compound; symmetry; functional; hole effective mass along b [m0]; hole effective mass along the a axis [m0]; hole effective mass along [001] [m0]
RaSrCo2O6; Amm2; r2SCAN+U; 0.93; 3.8; 6.5